Task: estimate the r²SCAN result for cubic PaNaO₃ in Pm3̄m.
Answer: density 6.18 g/cm³, energy above competing phases 95 meV/atom and cohesive energy 6.42 eV/atom

Task: estimate the r²SCAN+rVV10 result for hexagonal InPtLa in P6̄2m.
Answer: energy of formation -1.09 eV per atom

Task: estimate the r²SCAN result for the (221) surface of Heusler Rh2MnGe in Fm-3m.
Answer: surface energy 1.78 J/m²

Q: What does r²SCAN (on a learned potential's structures, which DFT didn't relax again where its forces were small, with any size correction from that potential's own relaxations) give for rhombohedral CoBa₄O₆ in R3̄c (remark: here with no correction for the supercell's size)?
A: The migration barrier for O by vacancies along the easiest path is 0.56 eV.

Task: estimate the r²SCAN+rVV10 result for Ti3Hg3O in Fd-3m.
Answer: bulk modulus 116 GPa

Q: What does r²SCAN give for monoclinic Hg₄SeS₃ in C2?
A: The density is 7.79 g/cm³, the energy above competing phases is 3 meV/atom and the cohesive energy is 1.90 eV/atom.

Task: estimate the r²SCAN result for cubic SnMnCo₂ in Fm3̄m.
Answer: mean energy of a set of vacancies 0.74 eV

Task: estimate the r²SCAN result for the (10-10) surface of Fe6Ga2Al in P-3m1.
Answer: surface energy 1.92 J/m²

Task: estimate the r²SCAN result for a single palladium impurity atom in tetragonal Ir₃Co in I4/mmm.
Answer: heat of solution of Pd 0.38 eV, heat of solution of Pd at saturation 0.41 eV and change of volume by one atom of Pd 0.6 Å³

Q: What does r²SCAN+rVV10 give for the tetragonal Sc₂RaO₂ (105) surface in I4/mmm (remark: perhaps lowered by a distortion)?
A: The surface energy is 0.69 J/m².

Q: What does the study of adsorption in HSE06 (starting from r²SCAN's structures) give for the (0001) surface of Zr2GaC in P63/mmc?
A: The adsorption energy of H by HSE06 is -1.59 eV, the adsorption energy of N by HSE06 is -2.75 eV and the adsorption energy of H less that of N by HSE06 is 1.161 eV.

Q: What does r²SCAN+rVV10 give for the marcasite-type osmium diphosphide (001) surface?
A: The surface energy is 2.37 J/m².

Q: What does r²SCAN give for tetragonal CoSi₄ in I4/mmm?
A: The calculated band gap is 0.00 eV.

Q: What does r²SCAN give for Na3Sr2SbO6 in Fddd?
A: The energy of formation is -2.21 eV per atom.

Task: estimate the r²SCAN+rVV10 result for BaCu2SnS4 in Ama2.
Answer: energy of formation -0.97 eV per atom

Q: What does optB88-vdW give for the (0001) surface of Sb4TeS2 in R-3m?
A: The surface energy is 0.23 J/m².

Q: What does r²SCAN give for the tetragonal Al₄₇AgSc₁₆ (110) surface in I4/mmm?
A: The surface energy is 1.45 J/m².

Task: estimate the HSE result for monoclinic Sm₂OSe₂ in P2₁/c (remark: 4f levels left out).
Answer: calculated least direct gap 2.96 eV and calculated band gap with spin-orbit coupling 2.83 eV

Task: estimate the HSE result for AsTeSe2 in P1.
Answer: calculated band gap 1.33 eV

Q: What does r²SCAN give for the cubic Sn₇Rh₃ (111) surface in Im3̄m?
A: The adsorption energy of H by r2SCAN is 0.038 eV, the adsorption energy of CO by r2SCAN is -1.52 eV and the adsorption energy of H less that of CO by r2SCAN is 1.56 eV.

Task: estimate the r²SCAN result for the tetragonal IrCo (112) surface in I4₁/amd (slab: large).
Answer: adsorption energy of O by r2SCAN 0.18 eV, adsorption energy of CO by r2SCAN -2.25 eV and adsorption energy of O less that of CO by r2SCAN 2.434 eV

Task: estimate the r²SCAN+rVV10 result for the neutral point defect V_{Ag} in orthorhombic SnCdAg₂Te₂Se₂ in Fmm2.
Answer: change of the net moment by a vacancy 0.00 μB

Q: What does r²SCAN give for monoclinic Rh₃FeSb₈ in P2/m?
A: The net moment is 0.00 μB per atom.

Task: estimate the r²SCAN result for a single beryllium impurity atom in monoclinic NbZr₅C₆ in C2/m.
Answer: heat of solution of Be on C's site 2.00 eV, heat of solution of Be on C's site at saturation 2.15 eV and change of volume by one atom of Be on C's site 5.4 Å³